formula, space group, system, method, remark, result
zinc-blende AlAs, F-43m, "H migration by the interstitial mechanism, path: the lowest for long-range travel, charge -1", r2SCAN meta-GGA, not checked against measurements, lowest principal value of the saddle's elastic dipole less the ground state's orientation average (positive if it expands the crystal) -4.3 eV; middle principal value of the saddle's elastic dipole less the ground state's orientation average (positive if it expands the crystal) -3.6 eV; highest principal value of the saddle's elastic dipole less the ground state's orientation average (positive if it expands the crystal) 11.2 eV
the gas-phase dissociative ionization e⁻ + SnH3(vinyl) → SnH3 + C2H3⁺ + 2 e⁻, -, -, r2SCAN-D4//ωB97X-D3(BJ), not checked against measurements, thermochemical threshold energy at 0 K 11.69 eV
peroxide center from intrinsic hole trapping (q = +2) in low-density amorphous InGaZnO4 at 5.53 g/cc, -, "charge +2, as a peroxide ion, with O bonded to In at 2.18 Å, In at 2.23 Å, and O bonded to In at 2.08 Å, In at 2.52 Å", r2SCAN meta-GGA, a learned potential made the glass; the holes would rather be in the valence band, "O-O bond length 1.517 Å; highest harmonic wavenumber of the defect's atoms, with the host held 837 cm-1; mean Bader charge of that O -0.69 e"
AlRu, "Pm-3m, #221", "Cl(i) diffusion, highest-energy TS for 3D migration, Cl coordination: 3 Al + 2 Ru", r2SCAN meta-GGA, "rough, from a coarse k-mesh", relaxation volume 24.3 Å³
InAs (F-43m) with S on 3.7% of the As sites (6.6×10²⁰ cm⁻³), -, "periodic array of neutral dopants, at the undoped r2SCAN+rVV10 lattice, no spin-orbit coupling", LAK on r2SCAN geometries, the same calculation in HSE06 missed its lab check, calculated change in the band gap (undoped host with as many electrons in jellium) -0.008 eV
Si-N cleavage reaction in the SiN_x wet etch by aqueous H2SO4 (model cluster Si(OH)3-NHSiH3), -, "associative reaction path, 1 M etchant as a preformed complex, 3 added explicit waters", ωB97M-V/C-PCM//B3LYP-D4, this method missed its lab check; the change with temperature is unreliable; ωB97M-V's Si-N barriers are far below those from measured etch rates, "log10 of the Eyring rate per bond in s⁻¹ (80 °C, 1 mol/L of preassociated etchant) 7.7; log10 of the Eyring rate per bond in s⁻¹ (160 °C, 1 mol/L of preassociated etchant) 6.6"
single Cu impurity in OSG (SiCOH) with a CH3/Si ratio of 1, -, "charge state 0, ground-state site in each structural model, averaged over models", r2SCAN+rVV10 on r2SCAN geometries, not checked against measurements; the glass is a bond-switching model, solution energy (against bulk Cu) 3.34 eV; solution energy (against a free Cu atom) -0.79 eV
Si-O bond breaking by HF(aq) in SiO2 modeled as a Si(OH)3-OSi(OSiH3)3 cluster, -, "1 M etchant, 3 more waters treated explicitly, associative channel", ωB97M-V/C-PCM//B3LYP-D4, this method missed its lab check; the change with temperature is unreliable, "log10 of the Eyring rate per bond in s⁻¹ (80 °C, 1 mol/L of etchant) 1.4"
tungsten on the indium site near the interface of a-HfO2 on a-In3GaZn2O8, -, "d_int = 6.6 Å (in a-In3GaZn2O8, from interface #1)", HISS, one site in one model; shallow levels aren't counted, stable charge with the Fermi level at the VBM of amorphous In3GaZn2O8 3 e; stable charge with the Fermi level at the CBM of amorphous In3GaZn2O8 2 e
a shorted capacitor of polar (Pca21) ZrO2 (001) between V-ended VN(111) electrodes, -, "8 cation planes thick, rock-salt VN strained to fit the film, abrupt single-domain model, polarization counted from cubic fluorite, planes counted from the interface that the polarization points away from", r2SCAN+rVV10, not checked against measurements; the electrode is strained by up to 5.0%, mean cation Bader charge in cation plane 1 2.36 e; mean cation Bader charge in cation plane 2 2.67 e; mean cation Bader charge in cation plane 3 2.68 e; mean cation Bader charge in cation plane 4 2.68 e; mean cation Bader charge in cation plane 5 2.68 e; mean cation Bader charge in cation plane 6 2.68 e
gas-phase reaction SnH3Me → SnH2 + CH4, -, -, PBE0-D3(BJ), not checked against measurements, activation enthalpy at 298 K (one step) 222.4 kJ/mol; activation entropy at 298 K and 1 bar (one step) 13 J/(mol K)
gaseous Co(EtCp)2, -, name: bis(ethylcyclopentadienyl)cobalt, ωB97M-V//ωB97X-D3(BJ), the double hybrid and the other functionals disagree, vertical ionization energy 5.49 eV; adiabatic ionization energy 5.30 eV
tetragonal (P42/nmc) HfO2 with Mg on 3.12% of the cation sites and compensating vacancies on 1.56% of the O sites, -, "clamped to the polar phase's (111) plane at -1% biaxial strain, in its own lowest orientation, one quasi-random Hf31MgO63 cell", DFT (PBEsol), "the same calculation in r2SCAN+rVV10 missed its lab check; the tetragonal cell is distorted, and is tetragonal only on average", "mean static permittivity (at fixed strain) 34.8; static permittivity normal to the film (at fixed strain, with its fourfold axis at about 55° to the film's normal) 30.8; lowest principal static permittivity (at fixed strain) 21.1; middle principal static permittivity (at fixed strain) 35.6; highest principal static permittivity (at fixed strain) 47.7"
180° (100) wall between ferroelectric domains of Pca21 orthorhombic ZrO2, -, "-1.5% a-axis and 0% b-axis strain transverse to the polar axis, tetragonal pattern maintained, polar layers half a cell out of registry", r2SCAN+rVV10, not checked against measurements, "calculated band gap (of a single domain, on the supercell's k-mesh) 4.4 eV; calculated band gap (with the walls, on the supercell's k-mesh) 4.4 eV; valence band edge relative to a single domain's 0.01 eV; conduction band edge relative to a single domain's -0.01 eV"
surface reaction RhCl(CO)2* + O* ⟶ RhCl(CO)* + CO2* on the Rh(211) slab, -, -, optB88-vdW//rev-vdW-DF2, this method puts whole depositions too far uphill, reaction energy (each species adsorbed separately) 0.21 eV
reaction Ag(N2)(g) + e⁻ → Ag⁺(g) + N2(g) + 2e⁻, -, -, CCSD(T)//ωB97X-D3(BJ), not checked against measurements, thermochemical threshold energy at 0 K 7.56 eV
gas-phase ion-pair formation e⁻ + RuCpMe → RuMe⁺ + Cp⁻ + e⁻, -, -, r2SCAN-D4//ωB97X-D3(BJ), not checked against measurements; a ground state's spin is unsure, thermochemical threshold energy at 0 K 9.56 eV
alpha-quartz O2Si, "P3_221, #154", "(Va(O) + Mg(Si)) complex, charge +1, spin 1/2, about C1 symmetry, nucleus: O with 2 Si at 1.60 to 1.63 Å, 2.51 Å from the atom with the most spin", HSE06 hybrid DFT, "HSE06, which gave the structure, may spread the hole too far", isotropic ¹⁷O hyperfine coupling a -3.17 MHz; axial ¹⁷O hyperfine coupling b (A∥ = a + 2b) -11.0 MHz; quadrupole coupling eQVzz/h of ¹⁷O -5.11 MHz; field-gradient asymmetry η 0.35; net spin on the atom (in its Voronoi cell) 0.058 electrons; net s spin on the atom (in its PAW sphere) 0.001 electrons
wurtzite Al0.67Sc0.33N with Ga on 8.33% of the cation sites, -, "(0001) film at +2% biaxial strain, one quasi-random Al28Sc16Ga4N48 cell, uniform polarization reversal through the layered hexagonal structure", r2SCAN+rVV10, -, volume per cation site (at the transition state) 21.30 Å³; c/a ratio (at the transition state) 1.330; calculated band gap (at the transition state) 1.9 eV
clean Cu(111), -, "ordered monolayer of the carboxylic acid C7H6O2 (R-COOH → RCOO* + ½ H2, R = phenyl), surface density 4.55 molecules per nm², 2 in each cell", optB88-vdW on rev-vdW-DF2 geometries, not checked against measurements, "reaction energy per molecule (from the uncoated surface and the gas, negative if favourable) -1.24 eV"
Ti-alloyed polar Pca2₁ ZrO2 with Ti on 6.25% of cation sites, -, "(111) film, equibiaxial strain -3%, one SQS realization, cell contents Zr30Ti2O64", r2SCAN+rVV10, -, volume per cation site 32.39 Å³; mean polar displacement of the anions from their fluorite sites 0.314 Å; mean in-plane stress (positive if tensile) -12.9 GPa
decomposition of adsorbed CH2CCH to adsorbed CH2C and adsorbed CH on the Co(0001) surface, -, -, harmonic transition-state theory on RPBE//rev-vdW-DF2, -, "log10 of the forward rate constant in s⁻¹ (200 °C) 1.7; log10 of the forward rate constant in s⁻¹ (300 °C) 3.7; log10 of the forward rate constant in s⁻¹ (400 °C) 5.1; log10 of the backward rate constant in s⁻¹ (300 °C, per site at unit coverages) 6.5"
diamond cubic Si, Fd-3m, "C on Si's site next to N on Si's site, charge 0, spin 1/2, about C3v symmetry, nucleus: Si with 4 Si at 2.35 to 2.36 Å, 6.14 Å from the atom with the most spin, mean of 3 alike", r2SCAN on HSE06 geometries, sensitive to the k-mesh, net spin on the atom (in its Voronoi cell) 0.008 electrons
Mo, "Im-3m, #229", "decohesion at a (110) layer of sulfur atoms substituting for molybdenum, Γ_S = 3.56 nm⁻² (1 per 4 primitive 2D cells), cell charge q = 0, cleaved between atomic planes spaced by 2.23 Å", r2SCAN meta-GGA, -, traction (at a rigid opening of 2.2 Å) 7.83 GPa
gas-phase oxidative addition of SiH2Cl2 to Ni(PF3)3 to form NiH(SiHCl2)(PF3)3, -, -, collision-limit rate theory on PW6B95-D3(BJ)//ωB97X-D3(BJ), "the same calculation in ωB97M-V missed its lab check on rates; no saddle was found, and the real rate may be far lower; may be far slower at low pressure; the bond is only partly broken in the product", "log10 of an upper bound on the rate constant in cm³ molecule⁻¹ s⁻¹ (100 °C, high-pressure limit) -9.6; log10 of an upper bound on the rate constant in cm³ molecule⁻¹ s⁻¹ (200 °C, high-pressure limit) -9.7; log10 of an upper bound on the rate constant in cm³ molecule⁻¹ s⁻¹ (300 °C, high-pressure limit) -10.3; log10 of an upper bound on the rate constant in cm³ molecule⁻¹ s⁻¹ (400 °C, high-pressure limit) -11.0"
gas-phase reaction AlH2(nPr) → AlH2 + nPr, -, -, a collision-limit estimate on PBE0-D3(BJ), not checked against measurements, log10 of an upper bound on the high-pressure rate constant in s⁻¹ (200 °C) -15.4; log10 of an upper bound on the high-pressure rate constant in s⁻¹ (300 °C) -9.5; log10 of an upper bound on the high-pressure rate constant in s⁻¹ (400 °C) -5.3
2H-MoS2, -, "C(S) center, best-case growth conditions for incorporation, μ_C = 0 eV and μ_S = -1.3 eV with the elemental standard states as zero", r2SCAN+rVV10 with HSE06 band edges, the defect may not keep this charge in a larger cell; not checked against measurements, formation energy with Fermi level at valence band top (charge -2) 5.18 eV
amorphous HfO2 with 6.7 OH per nm², -, "reaction SiMe3(NHSiMe3) → SiMe3* + NHSiMe3* (SiMe3(NHSiMe3) = hexamethyldisilazane), 1.19 nm² cell", r2SCAN+rVV10, this method missed its lab check on barriers; one patch of a glass that a learned potential made, activation barrier (from the adsorbed state) 1.21 eV; transition-state energy (relative to the separated reactants) 0.10 eV
Si interstitial in a-WN, -, "initially placed in the largest voids and relaxed, averaged over sites", r2SCAN meta-GGA, this method missed its lab check; a learned potential made the glass; single hops understate the barrier to diffusion, barrier of the easiest single hop 1.78 eV; solution energy at the easiest hop's saddle (against bulk Si) 1.70 eV
AlN, P63mc, "ordered alloy with Y on 1 of 8 Al sites, wurtzite structure, neutral Al7YN8 cell of symmetry P3m1, in tension along [0001], other stresses relaxed", r2SCAN meta-GGA, -, true tensile stress (at 13.8% tensile strain) 30.0 GPa; true tensile stress (at 15% tensile strain) 24.3 GPa
Al7BN8, "Cm, #8", "Sb(Al) center, alloy with ordered site occupancy, 4b crystallographic site with 4 adjacent nitrogen atoms, 1.90 Å away on average", r2SCAN with HSE06 band edges, a charge may not be stable, zero phonon line (hole capture at charge +1) 2.76 eV; relaxation energy (hole capture at charge +1) 1.20 eV; mean phonon energy (hole capture at charge +1) 67 meV; lower bound on the Huang Rhys factor (hole capture at charge +1) 17.8; classical barrier to nonradiative capture (hole capture at charge +1) 0.51 eV; emission width at 300 K (hole capture at charge +1) 0.72 eV
3C-CSi, -, "Ir(C) center, q = +1, without phonon-carrier scattering", PBEsol (partly with r2SCAN force constants) + T-matrix and Boltzmann transport, "the same calculation in r2SCAN missed its lab check on dopants that give free carriers; the defect's scattering is probably a little low; from a small supercell, whose images affect the defect strongly", threshold defect concentration (lowering the lattice thermal conductivity at 300 K by 10%) 2.9e+18 cm⁻³; threshold defect concentration (lowering the lattice thermal conductivity at 300 K by 50%) 4e+19 cm⁻³